Relaxed structures from a DFT study of Al on Cd's site at the Te core of the 30° Shockley partial in CdTe (F-43m)

They can include metastable forms and reference structures, such as a clean host or a free molecule. Learned potentials proposed many of the starting structures, and made any amorphous part.

The defect in the dipole's cell (AlCd287Te288, charge +1), relaxed in r2SCAN:
576
Lattice="24.8616 -22.7179 1.0841 23.4425 22.7179 -1.3517 0 0 18.5481" pbc="T T T"
Cd 33.179 11.873 -0.667
Te 30.519 10.889 -0.553
Cd 17.082 11.745 -0.557
Te 17.119 14.608 -0.554
Te 27.885 7.087 -0.458
Cd 22.484 7.998 -0.453
Cd 30.541 8.062 -0.532
Te 22.474 10.842 -0.492
Cd 25.151 11.799 -0.492
Te 25.174 14.64 -0.467
Cd 19.811 15.548 -0.476
Cd 27.851 15.611 -0.508
Cd 27.956 4.255 -0.362
Te 19.879 18.401 -0.393
Te 27.906 18.447 -0.425
Cd 22.574 19.368 -0.374
Te 30.877 -0.511 -0.132
Cd 25.52 0.468 -0.137
Cd 33.487 0.515 -0.134
Cd 17.466 0.364 -0.013
Te 20.363 -4.253 0.147
Te 28.426 -4.264 0.07
Cd 31.105 -3.351 0.108
Cd 23.024 -3.313 0.07
Te 36.621 -4.215 0.202
Cd 36.6 -7.101 0.32
Te 17.768 -8.037 0.361
Cd 15.057 -3.246 0.378
Cd 12.406 -7.048 0.612
Cd 39.33 -3.387 0.606
Te 9.739 -8.026 0.734
Te 12.392 -4.24 0.695
Cd 7.141 -3.284 0.851
Te 39.593 -0.507 0.91
Te 47.589 -0.504 0.855
Te 7.316 -0.449 0.922
Cd 44.943 0.467 0.917
Cd 4.658 0.49 1.058
Te 4.878 3.325 1.315
Cd 7.586 4.257 1.338
Cd 39.95 4.381 1.324
Te 7.657 7.104 1.426
Te 39.925 7.184 1.41
Cd 10.382 7.949 1.523
Cd 37.233 0.759 1.566
Te 13.131 3.159 1.602
Te 37.249 3.515 1.636
Cd 34.535 8.134 1.626
Te 34.53 10.946 1.643
Cd 13.068 11.776 1.634
Te 15.764 7.036 1.731
Cd 15.783 4.178 1.782
Te 31.899 7.117 1.783
Cd 18.446 7.978 1.82
Te 18.443 10.832 1.77
Te 26.501 10.864 1.825
Cd 21.126 11.776 1.825
Cd 29.17 11.83 1.77
Te 21.156 14.624 1.843
Te 29.178 14.661 1.804
Te 21.264 3.299 1.932
Cd 31.935 4.296 1.866
Te 23.855 7.078 1.872
Cd 26.525 8.028 1.858
Cd 23.84 15.581 1.855
Te 23.902 18.424 1.937
Cd 26.585 19.404 1.902
Cd 13.66 0.302 2.046
Te 29.31 3.292 1.964
Cd 23.931 4.24 1.967
Te 26.874 -0.49 2.193
Te 34.869 -0.503 2.198
Cd 21.524 0.475 2.186
Cd 29.523 0.467 2.172
Te 18.887 -0.491 2.29
Cd 24.397 -18.445 2.441
Te 24.385 -4.256 2.394
Te 32.498 -4.27 2.441
Cd 27.055 -3.324 2.378
Te 21.713 -19.422 2.514
Te 24.468 -15.609 2.529
Cd 27.153 -14.656 2.5
Te 27.175 -11.814 2.526
Cd 29.861 -10.883 2.538
Te 29.852 -8.035 2.496
Cd 24.457 -7.091 2.492
Cd 32.542 -7.133 2.548
Cd 35.187 -3.373 2.484
Cd 19.017 -3.316 2.473
Cd 19.173 -14.616 2.626
Te 35.251 -11.896 2.606
Cd 21.822 -10.856 2.575
Te 21.784 -8.028 2.555
Te 19.145 -11.798 2.675
Te 37.947 -8.066 2.651
Cd 16.421 -7.101 2.687
Te 16.376 -4.288 2.654
Cd 13.767 -10.838 2.848
Cd 40.643 -7.163 2.846
Te 13.745 -8.023 2.91
Te 40.699 -4.295 2.921
Cd 43.414 -3.371 3.012
Cd 8.406 -7.081 3.062
Cd 11.11 -3.272 3.063
Te 8.437 -4.259 3.153
Te 43.595 -0.521 3.224
Cd 40.985 0.514 3.235
Te 11.202 -0.466 3.311
Cd 8.589 0.543 3.267
Te 3.301 -0.472 3.369
Cd 0.644 0.476 3.436
Te 41.183 3.318 3.624
Te 8.952 3.349 3.653
Cd 38.585 8.13 3.74
Cd 11.719 4.187 3.838
Te 11.705 7.046 3.881
Te 35.9 7.218 3.936
Cd 35.854 4.422 3.967
Cd 14.4 7.959 4.045
Te 14.41 10.829 3.969
Cd 33.177 11.873 3.972
Te 17.216 3.281 4.139
Cd 30.541 8.061 4.105
Te 22.479 10.851 4.147
Te 30.518 10.887 4.083
Cd 17.094 11.766 4.085
Cd 25.156 11.803 4.147
Te 17.127 14.626 4.085
Cd 27.849 15.612 4.129
Te 33.285 3.321 4.193
Cd 19.887 4.226 4.241
Te 19.818 7.07 4.151
Te 27.886 7.088 4.177
Cd 22.496 8.009 4.189
Te 25.173 14.642 4.172
Cd 19.82 15.558 4.164
Te 19.885 18.409 4.245
Te 27.896 18.446 4.212
Te 25.303 3.298 4.296
Cd 27.956 4.256 4.274
Cd 22.581 19.374 4.263
Te 22.877 -0.481 4.515
Te 30.874 -0.509 4.508
Cd 25.528 0.47 4.503
Cd 33.484 0.516 4.504
Te 14.918 -0.5 4.55
Cd 17.542 0.48 4.605
Te 25.715 -19.407 4.749
Cd 28.408 -18.445 4.723
Te 28.423 -4.261 4.708
Cd 23.03 -3.311 4.709
Cd 31.103 -3.349 4.744
Cd 20.426 -18.433 4.84
Te 28.493 -15.603 4.809
Cd 31.19 -14.671 4.835
Cd 25.832 -10.871 4.844
Te 25.808 -8.032 4.813
Cd 28.487 -7.105 4.808
Te 20.373 -4.261 4.791
Te 36.623 -4.216 4.836
Te 20.468 -15.605 4.936
Cd 23.149 -14.648 4.853
Te 23.152 -11.814 4.89
Te 31.216 -11.821 4.854
Cd 33.92 -10.931 4.925
Te 33.92 -8.06 4.871
Cd 20.435 -7.087 4.878
Cd 17.801 -10.859 5.002
Te 17.769 -8.04 5.001
Cd 36.6 -7.102 4.952
Cd 15.031 -3.286 4.966
Te 15.115 -11.775 5.156
Cd 39.332 -3.387 5.241
Cd 12.416 -7.086 5.255
Te 9.736 -8.028 5.372
Te 12.397 -4.276 5.362
Cd 7.131 -3.288 5.481
Te 39.594 -0.507 5.546
Te 47.604 -0.499 5.484
Cd 44.954 0.466 5.548
Te 7.256 -0.452 5.582
Cd 4.613 0.503 5.711
Cd 12.479 0.314 5.824
Te 4.88 3.334 5.954
Cd 7.598 4.26 5.977
Cd 39.952 4.381 5.958
Te 39.927 7.183 6.042
Te 7.659 7.109 6.075
Cd 37.235 0.76 6.199
Te 13.034 3.174 6.156
Cd 10.378 7.967 6.218
Te 37.251 3.515 6.272
Cd 34.534 8.135 6.264
Te 34.53 10.946 6.281
Cd 13.066 11.795 6.273
Cd 15.746 4.083 6.427
Te 15.741 6.974 6.369
Te 31.898 7.118 6.422
Te 18.436 10.815 6.408
Cd 29.173 11.831 6.407
Te 29.178 14.661 6.441
Cd 31.933 4.296 6.504
Te 23.864 7.08 6.511
Cd 18.412 7.955 6.457
Cd 26.532 8.03 6.496
Te 26.504 10.865 6.464
Cd 21.117 11.767 6.464
Te 21.154 14.618 6.482
Cd 23.836 15.579 6.495
Cd 26.584 19.4 6.543
Te 21.275 3.299 6.575
Te 29.307 3.293 6.602
Cd 23.94 4.242 6.606
Te 23.9 18.422 6.577
Te 26.868 -0.489 6.839
Te 34.872 -0.504 6.833
Cd 21.529 0.472 6.822
Cd 29.519 0.467 6.814
Te 18.889 -0.478 6.916
Te 24.384 -4.254 7.036
Cd 27.054 -3.323 7.018
Te 21.714 -19.422 7.148
Cd 24.398 -18.446 7.072
Cd 27.158 -14.657 7.128
Te 29.855 -8.035 7.129
Cd 24.456 -7.089 7.13
Te 32.5 -4.271 7.074
Cd 35.189 -3.374 7.12
Cd 18.998 -3.307 7.091
Te 24.472 -15.61 7.162
Te 27.179 -11.815 7.158
Cd 21.823 -10.854 7.213
Cd 29.865 -10.884 7.168
Te 21.783 -8.025 7.198
Cd 32.545 -7.134 7.177
Cd 19.173 -14.613 7.264
Te 35.25 -11.879 7.262
Te 19.144 -11.794 7.315
Te 37.947 -8.051 7.29
Cd 16.42 -7.082 7.317
Te 16.36 -4.273 7.283
Cd 13.768 -10.837 7.49
Cd 40.645 -7.155 7.484
Te 13.75 -8.024 7.565
Te 40.701 -4.288 7.559
Cd 43.415 -3.366 7.648
Cd 8.403 -7.077 7.697
Cd 11.078 -3.205 7.668
Te 8.427 -4.257 7.788
Te 43.599 -0.516 7.856
Cd 8.648 0.44 7.891
Cd 40.987 0.515 7.869
Te 3.287 -0.475 8.026
Cd 0.633 0.478 8.082
Te 11.237 -0.473 8.167
Te 8.919 3.29 8.294
Te 41.183 3.319 8.261
Cd 38.589 8.12 8.375
Cd 11.68 4.06 8.468
Te 11.708 6.961 8.535
Cd 35.854 4.421 8.604
Te 35.901 7.217 8.572
Te 14.403 10.821 8.601
Cd 33.178 11.874 8.609
Cd 14.379 7.952 8.658
Cd 30.54 8.062 8.744
Te 30.519 10.889 8.722
Cd 17.088 11.76 8.718
Te 17.123 14.621 8.721
Te 17.202 3.232 8.777
Te 33.285 3.32 8.829
Te 19.814 7.059 8.779
Te 27.885 7.087 8.818
Cd 22.492 8.002 8.822
Te 22.479 10.846 8.784
Cd 25.155 11.802 8.783
Te 25.175 14.642 8.809
Cd 19.815 15.556 8.799
Cd 27.851 15.613 8.767
Te 25.301 3.296 8.938
Cd 19.858 4.212 8.866
Cd 27.955 4.255 8.914
Te 19.88 18.407 8.882
Te 27.902 18.449 8.854
Cd 22.574 19.372 8.901
Te 14.876 -0.559 9.007
Te 30.879 -0.513 9.143
Cd 25.509 0.467 9.147
Cd 33.488 0.515 9.14
Te 22.853 -0.478 9.169
Cd 17.462 0.388 9.236
Te 28.428 -4.265 9.343
Cd 23.02 -3.309 9.346
Te 25.707 -19.405 9.386
Cd 28.399 -18.441 9.352
Te 28.485 -15.599 9.447
Te 25.812 -8.036 9.447
Cd 28.491 -7.109 9.443
Te 20.357 -4.247 9.422
Cd 31.107 -3.353 9.38
Cd 20.428 -18.436 9.475
Cd 23.153 -14.651 9.487
Cd 31.177 -14.659 9.468
Te 23.156 -11.817 9.524
Te 31.212 -11.81 9.492
Cd 25.836 -10.875 9.478
Te 33.918 -8.043 9.511
Cd 20.43 -7.075 9.516
Te 36.624 -4.212 9.476
Te 20.471 -15.608 9.571
Cd 33.912 -10.908 9.568
Cd 17.801 -10.844 9.64
Te 17.763 -8.024 9.639
Cd 36.602 -7.098 9.596
Cd 15.052 -3.256 9.639
Te 15.124 -11.785 9.788
Cd 12.407 -7.057 9.897
Cd 39.333 -3.385 9.88
Te 9.737 -8.025 10.006
Te 12.393 -4.249 9.982
Cd 7.133 -3.278 10.119
Te 47.591 -0.5 10.124
Te 39.598 -0.506 10.182
Te 7.266 -0.442 10.249
Cd 44.943 0.468 10.188
Cd 4.616 0.498 10.358
Te 4.857 3.333 10.59
Cd 7.56 4.274 10.574
Cd 39.952 4.38 10.596
Te 7.649 7.116 10.705
Te 39.927 7.182 10.682
Cd 37.237 0.758 10.835
Te 13.112 3.205 10.845
Cd 10.369 7.973 10.821
Te 37.251 3.514 10.908
Cd 34.535 8.132 10.901
Te 34.531 10.944 10.918
Cd 13.069 11.781 10.914
Cd 15.774 4.194 11.02
Te 15.762 7.046 10.999
Te 18.442 10.834 11.044
Cd 29.174 11.839 11.044
Cd 31.934 4.295 11.14
Te 23.854 7.075 11.15
Te 31.898 7.116 11.059
Cd 18.448 7.98 11.088
Cd 26.523 8.03 11.133
Te 26.505 10.866 11.101
Cd 21.126 11.776 11.099
Te 21.154 14.624 11.118
Te 29.19 14.672 11.078
Cd 23.838 15.58 11.131
Te 21.256 3.294 11.207
Te 29.309 3.291 11.239
Cd 23.926 4.236 11.242
Te 23.895 18.423 11.214
Cd 26.578 19.401 11.178
Cd 13.593 0.37 11.252
Cd 29.523 0.466 11.446
Te 26.874 -0.493 11.468
Te 34.874 -0.503 11.471
Cd 21.481 0.467 11.473
Te 18.828 -0.485 11.584
Cd 24.397 -18.445 11.712
Te 24.387 -4.259 11.665
Te 32.5 -4.271 11.715
Cd 27.056 -3.327 11.651
Te 21.712 -19.421 11.787
Te 24.47 -15.609 11.801
Cd 27.155 -14.656 11.769
Te 27.177 -11.815 11.798
Cd 21.825 -10.859 11.846
Cd 29.863 -10.884 11.81
Te 21.787 -8.03 11.825
Te 29.854 -8.036 11.77
Cd 24.46 -7.094 11.763
Cd 32.543 -7.133 11.823
Cd 35.188 -3.373 11.758
Cd 19.022 -3.311 11.75
Cd 19.174 -14.617 11.897
Te 35.247 -11.879 11.894
Te 19.146 -11.798 11.946
Te 37.947 -8.063 11.929
Te 16.37 -4.265 11.94
Cd 16.424 -7.086 11.97
Cd 13.774 -10.86 12.119
Cd 40.643 -7.161 12.123
Te 13.759 -8.045 12.179
Te 40.699 -4.293 12.197
Cd 8.418 -7.06 12.33
Cd 43.413 -3.37 12.288
Cd 11.146 -3.272 12.344
Te 8.459 -4.229 12.423
Te 43.596 -0.52 12.498
Cd 40.985 0.514 12.509
Cd 8.519 0.565 12.581
Te 3.27 -0.475 12.663
Te 11.206 -0.386 12.697
Cd 0.617 0.48 12.719
Te 41.182 3.318 12.899
Te 8.903 3.363 12.917
Cd 38.588 8.122 13.015
Cd 11.66 4.167 13.061
Cd 35.855 4.42 13.24
Te 11.697 7.019 13.168
Te 35.901 7.216 13.209
Te 14.404 10.811 13.247
Cd 33.172 11.867 13.244
Cd 14.393 7.94 13.317
Te 17.195 3.275 13.394
Te 19.805 7.058 13.425
Cd 30.538 8.059 13.379
Te 22.473 10.843 13.422
Te 30.514 10.886 13.357
Cd 17.087 11.754 13.361
Cd 25.151 11.798 13.421
Te 17.122 14.615 13.361
Te 25.171 14.637 13.446
Cd 19.814 15.552 13.439
Cd 27.848 15.604 13.403
Te 33.286 3.32 13.466
Cd 19.883 4.216 13.515
Cd 27.954 4.254 13.548
Te 27.883 7.086 13.452
Cd 22.486 8 13.464
Te 19.879 18.404 13.521
Te 27.894 18.44 13.485
Cd 22.574 19.371 13.54
Te 25.3 3.295 13.571
Te 22.868 -0.487 13.783
Te 30.877 -0.51 13.78
Cd 25.521 0.468 13.773
Cd 33.488 0.515 13.778
Te 14.822 -0.5 13.871
Cd 17.518 0.502 13.918
Te 25.706 -19.405 14.027
Cd 28.397 -18.439 14
Te 28.426 -4.264 13.98
Cd 23.036 -3.316 13.981
Cd 31.105 -3.35 14.017
Cd 20.426 -18.435 14.114
Te 28.484 -15.598 14.087
Cd 31.18 -14.668 14.113
Cd 23.15 -14.65 14.125
Te 31.212 -11.818 14.133
Cd 25.833 -10.874 14.116
Te 25.81 -8.035 14.085
Cd 28.488 -7.108 14.081
Te 20.379 -4.267 14.06
Te 36.622 -4.217 14.113
Te 20.468 -15.607 14.208
Te 23.153 -11.816 14.162
Cd 33.915 -10.927 14.213
Te 33.918 -8.058 14.15
Cd 20.442 -7.095 14.15
Cd 36.599 -7.103 14.231
Cd 17.803 -10.863 14.273
Te 17.774 -8.043 14.273
Cd 15.029 -3.336 14.271
Te 15.119 -11.783 14.432
Cd 12.418 -7.147 14.517
Cd 39.331 -3.388 14.517
Te 9.728 -8.032 14.643
Te 12.406 -4.326 14.618
Cd 7.128 -3.307 14.753
Te 39.595 -0.508 14.82
Te 47.591 -0.502 14.767
Cd 44.943 0.466 14.828
Te 7.225 -0.466 14.876
Al 12.527 0.352 14.934
Cd 4.584 0.508 14.994
Te 4.87 3.334 15.231
Cd 39.952 4.379 15.234
Cd 7.582 4.269 15.262
Te 39.926 7.182 15.32
Te 12.982 3.01 15.367
Te 7.65 7.111 15.355
Cd 37.235 0.758 15.474
Te 37.251 3.514 15.546
Cd 10.375 7.946 15.509
Cd 34.535 8.133 15.537
Te 15.707 6.911 15.644
Te 34.531 10.945 15.553
Cd 13.062 11.782 15.551
Cd 15.765 4.018 15.711
Te 31.898 7.117 15.694
Cd 18.384 7.916 15.733
Te 18.421 10.783 15.681
Te 26.504 10.865 15.738
Cd 21.101 11.749 15.738
Cd 29.173 11.834 15.683
Te 29.185 14.666 15.714
Te 21.268 3.293 15.848
Cd 31.933 4.296 15.776
Te 23.859 7.076 15.785
Cd 26.528 8.029 15.77
Te 21.146 14.602 15.755
Cd 23.828 15.569 15.768
Te 23.896 18.414 15.85
Cd 26.58 19.392 15.817
Te 29.308 3.292 15.874
Cd 23.936 4.238 15.88
Te 26.872 -0.491 16.104
Te 34.872 -0.504 16.108
Cd 21.521 0.465 16.087
Cd 29.521 0.467 16.084
Te 18.876 -0.489 16.191
Te 24.388 -4.258 16.308
Cd 27.057 -3.325 16.29
Te 21.71 -19.422 16.425
Cd 24.393 -18.445 16.351
Te 24.466 -15.609 16.439
Cd 27.151 -14.656 16.408
Te 27.174 -11.815 16.436
Cd 29.859 -10.883 16.446
Te 29.852 -8.035 16.406
Cd 24.459 -7.093 16.403
Te 32.498 -4.269 16.35
Cd 35.188 -3.375 16.395
Cd 19.012 -3.322 16.362
Cd 19.174 -14.618 16.537
Te 35.248 -11.9 16.542
Cd 21.824 -10.859 16.486
Te 21.787 -8.03 16.47
Cd 32.541 -7.131 16.454
Te 19.146 -11.8 16.586
Te 37.944 -8.063 16.565
Cd 16.426 -7.094 16.591
Te 16.372 -4.282 16.573
Cd 13.771 -10.848 16.766
Te 13.755 -8.033 16.838
Cd 40.641 -7.162 16.759
Te 40.697 -4.294 16.834
Cd 43.411 -3.37 16.924
Cd 11.116 -3.249 16.912
Cd 8.412 -7.07 16.977
Te 8.447 -4.244 17.059
Te 43.593 -0.52 17.136
Te 11.353 -0.445 17.121
Cd 8.684 0.46 17.121
Cd 40.982 0.514 17.147
Te 3.275 -0.483 17.306
Cd 0.623 0.479 17.362
Te 41.181 3.318 17.537
Te 8.926 3.284 17.568
Cd 38.587 8.122 17.652
Cd 11.7 3.959 17.79
Te 11.72 6.881 17.793
Te 35.9 7.217 17.845
Cd 35.854 4.421 17.877
Cd 14.374 7.924 17.944
Te 14.398 10.795 17.873
Te 17.198 3.212 18.067
Te 33.285 3.32 18.102
Cd 19.856 4.205 18.143
Te 19.805 7.051 18.054
Te 25.303 3.296 18.209
Te 14.879 -0.555 18.27
Te 22.866 -0.482 18.424
Cd 28.4 -18.443 18.639
Te 25.708 -19.406 18.663
Te 28.48 -15.601 18.725
Te 25.81 -8.035 18.724
Cd 28.489 -7.108 18.72
Cd 20.426 -18.436 18.752
Te 20.468 -15.608 18.847
Cd 23.15 -14.651 18.765
Cd 31.17 -14.661 18.752
Te 23.154 -11.817 18.801
Te 31.209 -11.813 18.769
Cd 25.833 -10.874 18.756
Cd 33.909 -10.911 18.841
Te 33.915 -8.046 18.784
Cd 20.433 -7.08 18.788
Cd 17.803 -10.856 18.912
Te 15.121 -11.783 19.07
